Calculated properties

| compound | space group | method | remark | result | experiment |
|---|---|---|---|---|---|
| LaAsO4 | #88 | r²SCAN | - | highest lattice vibrational frequency 882 cm⁻¹; frequency of the highest longitudinal optical (LO) mode at the Γ point 882 cm⁻¹; average phonon wavenumber 374 cm⁻¹; TD derived from the average phonon frequency 717 K; width of the widest forbidden frequency range between phonon bands 255 cm⁻¹; zero-point energy 69.5 meV/atom | - |
| CuGa3As2Se2 | #115 | r²SCAN | may be too low, without LO-TO splitting | highest lattice vibrational frequency 285 cm⁻¹ | - |
| Cu3Cr8SnS16 (copper chromium tin sulfide) | #160 | r²SCAN | - | highest lattice vibrational frequency 391 cm⁻¹; average phonon wavenumber 240 cm⁻¹; TD derived from the average phonon frequency 461 K; width of the widest forbidden frequency range between phonon bands 7 cm⁻¹; zero-point energy 44.7 meV/atom; cv at 298 K 0.499 J/g·K | - |
| Mg3Te2Se | Cc | r2SCAN+rVV10 | - | highest lattice vibrational frequency 311 cm⁻¹; frequency of the highest longitudinal optical (LO) mode at the Γ point 311 cm⁻¹; average phonon wavenumber 171 cm⁻¹; TD derived from the average phonon frequency 327 K; width of the widest forbidden frequency range between phonon bands 83 cm⁻¹; zero-point energy 31.7 meV/atom | - |
| LaNiO2(O2) | #2 | r2SCAN+U | - | highest lattice vibrational frequency 893 cm⁻¹; average phonon wavenumber 351 cm⁻¹; TD derived from the average phonon frequency 673 K; width of the widest forbidden frequency range between phonon bands 135 cm⁻¹; zero-point energy 65.2 meV/atom; cv at 298 K 0.440 J/g·K | - |
| Ag2SeO4 | #70 | r²SCAN | - | highest lattice vibrational frequency 859 cm⁻¹; frequency of the highest longitudinal optical (LO) mode at the Γ point 853 cm⁻¹; average phonon wavenumber 300 cm⁻¹; TD derived from the average phonon frequency 575 K; width of the widest forbidden frequency range between phonon bands 359 cm⁻¹; zero-point energy 55.7 meV/atom | - |
| Cu2BeGeTe4 | I-4 | r2SCAN+rVV10 | - | highest lattice vibrational frequency 458 cm⁻¹; frequency of the highest longitudinal optical (LO) mode at the Γ point 451 cm⁻¹; average phonon wavenumber 169 cm⁻¹; TD derived from the average phonon frequency 324 K; width of the widest forbidden frequency range between phonon bands 185 cm⁻¹; zero-point energy 31.4 meV/atom | - |
| Sc3Ni20B6 (scandium nickel boride) | #225 | r²SCAN | - | highest lattice vibrational frequency 541 cm⁻¹; average phonon wavenumber 271 cm⁻¹; TD derived from the average phonon frequency 520 K; width of the widest forbidden frequency range between phonon bands 130 cm⁻¹; zero-point energy 50.4 meV/atom; cv at 298 K 0.449 J/g·K | - |
| Na2ZnB6O11 | #15 | r²SCAN | - | highest lattice vibrational frequency 1544 cm⁻¹; frequency of the highest longitudinal optical (LO) mode at the Γ point 1543 cm⁻¹; average phonon wavenumber 608 cm⁻¹; TD derived from the average phonon frequency 1166 K; width of the widest forbidden frequency range between phonon bands 121 cm⁻¹; zero-point energy 113.0 meV/atom | - |
| CsAgBr2 (cesium silver bromide) | #63 | r2SCAN+rVV10 | - | highest lattice vibrational frequency 159 cm⁻¹; frequency of the highest longitudinal optical (LO) mode at the Γ point 159 cm⁻¹; average phonon wavenumber 75 cm⁻¹; TD derived from the average phonon frequency 145 K; width of the widest forbidden frequency range between phonon bands 0 cm⁻¹; zero-point energy 14.0 meV/atom | - |
| CdVO3 (cadmium vanadium oxide) | #62 | r2SCAN+U | - | highest lattice vibrational frequency 947 cm⁻¹; frequency of the highest longitudinal optical (LO) mode at the Γ point 946 cm⁻¹; average phonon wavenumber 353 cm⁻¹; TD derived from the average phonon frequency 677 K; width of the widest forbidden frequency range between phonon bands 145 cm⁻¹; zero-point energy 65.7 meV/atom | - |
| Th2O(PO4)2 | #64 | r²SCAN | - | highest lattice vibrational frequency 1224 cm⁻¹; average phonon wavenumber 438 cm⁻¹; TD derived from the average phonon frequency 840 K; width of the widest forbidden frequency range between phonon bands 182 cm⁻¹; zero-point energy 81.5 meV/atom; cv at 298 K 0.336 J/g·K | - |
| ordered Ba0.25Ca0.75Se | #194 | r2SCAN+rVV10 | - | highest lattice vibrational frequency 257 cm⁻¹; frequency of the highest longitudinal optical (LO) mode at the Γ point 257 cm⁻¹; average phonon wavenumber 140 cm⁻¹; TD derived from the average phonon frequency 268 K; width of the widest forbidden frequency range between phonon bands 0 cm⁻¹; zero-point energy 26.0 meV/atom | - |
| γ′-GaSe | - | r2SCAN+rVV10 | - | highest lattice vibrational frequency 311 cm⁻¹; average phonon wavenumber 163 cm⁻¹; TD derived from the average phonon frequency 313 K; width of the widest forbidden frequency range between phonon bands 45 cm⁻¹; zero-point energy 30.4 meV/atom; cv at 298 K 0.315 J/g·K | GaSe (hexagonal, P63/mmc): Debye temperature 190 K (at 0 K) |
| BaS2 (barium sulfide) | #140 | r2SCAN+rVV10 | - | highest lattice vibrational frequency 484 cm⁻¹; average phonon wavenumber 169 cm⁻¹; TD derived from the average phonon frequency 324 K; width of the widest forbidden frequency range between phonon bands 249 cm⁻¹; zero-point energy 31.4 meV/atom; cv at 298 K 0.345 J/g·K | - |
| B11 TiAg | #129 | r²SCAN | - | highest lattice vibrational frequency 304 cm⁻¹; average phonon wavenumber 166 cm⁻¹; TD derived from the average phonon frequency 318 K; width of the widest forbidden frequency range between phonon bands 0 cm⁻¹; zero-point energy 30.9 meV/atom; cv at 298 K 0.301 J/g·K | - |